DFT results

At the r2SCAN+rVV10 level, GaIrS3 in P21/m shows a calculated energy band gap of 1.16 eV.